First-principles data

La2OSe2 [P21/c]
functional: DFT (PBEsol)
directional harmonic mean hole mass ⟨1/m<sub>h</sub>*⟩⁻¹: 0.710 m_e

Al<sub>3</sub>GaAs<sub>3</sub>Sb [Pm, #6]
functional: r2SCAN meta-GGA
remark: doubtful
directional harmonic mean hole mass ⟨1/m<sub>h</sub>*⟩⁻¹: 0.343 m_e

3R-MoS2 [R3m], sheet, 2 layers
functional: r²SCAN+D3(BJ)-ATM
directional harmonic mean hole mass ⟨1/m<sub>h</sub>*⟩⁻¹: 1.104 m_e

SnSiO<sub>4</sub> [C222<sub>1</sub>, #20]
functional: PBE+D3
directional harmonic mean hole mass ⟨1/m<sub>h</sub>*⟩⁻¹: 3.349 m_e

MgSiO<sub>3</sub> [C2/m, #12]
functional: WC
remark: doubtful
directional harmonic mean hole mass ⟨1/m<sub>h</sub>*⟩⁻¹: 8.820 m_e

Ba<sub>2</sub>SrHfTi<sub>2</sub>O<sub>9</sub> [P3m1, #156]
functional: WC
remark: doubtful
directional harmonic mean hole mass ⟨1/m<sub>h</sub>*⟩⁻¹: 1.138 m_e

CaSn3Ta4O14 [R-3m]
functional: DFT-LDA
remark: doubtful
directional harmonic mean hole mass ⟨1/m<sub>h</sub>*⟩⁻¹: 0.832 m_e

Mg<sub>3</sub>ZnS<sub>4</sub> [Cmmm, #65]
functional: BLYP+D3
remark: doubtful
directional harmonic mean hole mass ⟨1/m<sub>h</sub>*⟩⁻¹: 0.800 m_e

La<sub>2</sub>Sc<sub>8</sub>AlInN<sub>12</sub> [C2/m, #12]
functional: mBJ
directional harmonic mean hole mass ⟨1/m<sub>h</sub>*⟩⁻¹: 0.624 m_e

ZnSnO3 [C2/m]
functional: DFT (PBE)
remark: doubtful
directional harmonic mean hole mass ⟨1/m<sub>h</sub>*⟩⁻¹: 3.617 m_e

BN [Fmm2, #42], nanosheet, 2-layer slab
functional: rev-vdW-DF2
directional harmonic mean hole mass ⟨1/m<sub>h</sub>*⟩⁻¹: 0.673 m_e

Li<sub>2</sub>TaNbO<sub>6</sub> [R-3, #148]
functional: DFT (PBEsol)
directional harmonic mean hole mass ⟨1/m<sub>h</sub>*⟩⁻¹: 1.696 m_e
Hill-averaged shear modulus G<sub>H</sub>: 99.41 GPa
E<sub>VRH</sub>: 243.9 GPa
elastic stiffness coefficient c<sub>11</sub>: 270.2 GPa
elastic stiffness coefficient c<sub>12</sub>: 51.65 GPa

MoW<sub>3</sub>O<sub>8</sub> [P-6m2, #187]
functional: revPBE
directional harmonic mean hole mass ⟨1/m<sub>h</sub>*⟩⁻¹: 0.523 m_e

In<sub>2</sub>Ga<sub>2</sub>AlAs<sub>3</sub>P<sub>2</sub> [Cm, #8]
functional: PBEsol+D3(BJ)
directional harmonic mean hole mass ⟨1/m<sub>h</sub>*⟩⁻¹: 0.123 m_e

2H-MoTe<sub>2</sub> [P6<sub>3</sub>/mmc, #194], nanosheet, 2-layer slab
functional: r²SCAN+rVV10
remark: doubtful
directional harmonic mean hole mass ⟨1/m<sub>h</sub>*⟩⁻¹: 0.623 m_e

BiBr<sub>3</sub> [C2/m, #12], nanosheet, 1-layer slab
functional: rev-vdW-DF2
directional harmonic mean hole mass ⟨1/m<sub>h</sub>*⟩⁻¹: 2.444 m_e

BiSbSe<sub>2</sub>Te [R3m, #160]
functional: r²SCAN+D3(BJ)
directional harmonic mean hole mass ⟨1/m<sub>h</sub>*⟩⁻¹: 0.304 m_e

InGa<sub>2</sub>Al<sub>3</sub>P<sub>6</sub> [Cm, #8]
functional: DFT (PBE)
directional harmonic mean hole mass ⟨1/m<sub>h</sub>*⟩⁻¹: 0.290 m_e

In<sub>2</sub>Ga<sub>4</sub>As<sub>3</sub>P<sub>3</sub> [Cm, #8]
functional: DFT (PBEsol)
directional harmonic mean hole mass ⟨1/m<sub>h</sub>*⟩⁻¹: 0.103 m_e
mixing energy relative to InGa<sub>2</sub>P<sub>3</sub> and InGa<sub>2</sub>As<sub>3</sub> in the Cm structure: 5.512 meV/atom

W<sub>2</sub>SSe<sub>3</sub> [Pmc2<sub>1</sub>, #26], nanosheet, 1-layer slab
functional: PBE+D3(BJ)
directional harmonic mean hole mass ⟨1/m<sub>h</sub>*⟩⁻¹: 0.452 m_e

La<sub>3</sub>ScGa<sub>2</sub>Te<sub>9</sub> [P31m, #157]
functional: PBE+D3(BJ)
directional harmonic mean hole mass ⟨1/m<sub>h</sub>*⟩⁻¹: 0.574 m_e
mixing energy relative to LaScTe<sub>3</sub> and LaGaTe<sub>3</sub> in the P3m1 structure: 6.607 meV/atom

LiSrAl3P4 [P-43m]
functional: DFT (PBEsol)
directional harmonic mean hole mass ⟨1/m<sub>h</sub>*⟩⁻¹: 1.232 m_e

Li2SeO4 [Cmcm]
functional: DFT (PBEsol)
directional harmonic mean hole mass ⟨1/m<sub>h</sub>*⟩⁻¹: 2.306 m_e

MgCd<sub>2</sub>SeTe<sub>2</sub> [P3m1, #156]
functional: WC
directional harmonic mean hole mass ⟨1/m<sub>h</sub>*⟩⁻¹: 0.208 m_e

WMoTe4 [C2/m]
functional: GLLB-SC
remark: doubtful
directional harmonic mean hole mass ⟨1/m<sub>h</sub>*⟩⁻¹: 0.582 m_e

LaLuY2O6 [Pm]
functional: vdW-DF
directional harmonic mean hole mass ⟨1/m<sub>h</sub>*⟩⁻¹: 1.108 m_e

Zn3CdS3Se [Amm2]
functional: RPBE
directional harmonic mean hole mass ⟨1/m<sub>h</sub>*⟩⁻¹: 0.367 m_e

MgCdPb2O4 [I4mm]
functional: r²SCAN+rVV10
directional harmonic mean hole mass ⟨1/m<sub>h</sub>*⟩⁻¹: 1.097 m_e

YInGa<sub>4</sub>Sc<sub>2</sub>N<sub>8</sub> [I-4m2, #119]
functional: DFT (PBEsol)
directional harmonic mean hole mass ⟨1/m<sub>h</sub>*⟩⁻¹: 1.473 m_e
mixing energy relative to InGa<sub>2</sub>ScN<sub>4</sub> and YGa<sub>2</sub>ScN<sub>4</sub> in the P-42m structure: 2.186 meV/atom

PtS<sub>2</sub> [P-3m1, #164]
functional: optB88-vdW
remark: doubtful: it relaxed to a cell whose proportions differ from the given one's by over 8%
directional harmonic mean hole mass ⟨1/m<sub>h</sub>*⟩⁻¹: 0.815 m_e

Al<sub>2</sub>AsSb [P3m1, #156]
functional: DFT (PBEsol)
remark: doubtful: the gap is so narrow that the bands may be inverted
directional harmonic mean hole mass ⟨1/m<sub>h</sub>*⟩⁻¹: 0.220 m_e

Mg<sub>2</sub>Cd<sub>4</sub>SSe<sub>5</sub> [P3m1, #156]
functional: DFT (PBEsol)
directional harmonic mean hole mass ⟨1/m<sub>h</sub>*⟩⁻¹: 0.318 m_e